formula; space group; case; functional; remark; ω_max(Γ) [cm^-1]; observed
LuCuSi; P63mc; +3% biaxial strain in the (0001) plane; r2SCAN; without LO-TO splitting; 293; -
Sr2PtAu3; R-3m; -; PBEsol; without LO-TO splitting; 178; -
AgCuAl2; Cm; -; PBEsol; without LO-TO splitting; 323; -
Hg4S3Te; Amm2; on the lattice of Cd4S3Te; PBEsol; without LO-TO splitting; 274; -
Sc3Zn2Ga; P-3m1; -0.8% biaxial strain in the (0001) plane; HSE06; without LO-TO splitting; 242; -
RhPdZnAl; P4mm; -1.5% uniaxial strain along [110]; r2SCAN; without LO-TO splitting; 335; -
La2RuGe; Amm2; -; HSE06; without LO-TO splitting; 184; -
Ga2Al3N5; I4/mmm; at 4 GPa; r2SCAN; without LO-TO splitting; 814; -
Cs2KOBr; P4/mmm; -; SevenNet-l3i5 (machine-learned potential); without LO-TO splitting; 221; -
H3S2; P1; -; rVV10; without LO-TO splitting; 2570; -
Ru2PtPd; P4/mmm; on the lattice of Fe2PtPd; r2SCAN; without LO-TO splitting; 235; -
baddeleyite TiO2; -; -; PBEsol; without LO-TO splitting; 779; TiO2 (rutile, P42/mnm): highest zone-centre phonon 826 cm⁻¹ (B2g, highest Raman-active mode)